Simulation summary

1. amorphous InGaZnO4 of low density (5.53 g/cm³), Zn atom (bonded to 4 O at 1.92 to 1.98 Å), defect-free, quenched sample 4: LAK on r2SCAN geometries (remark: such values missed their lab check; a learned potential made the glass) electric quadrupole interaction constant C_Q(⁶⁷Zn) 16.5 MHz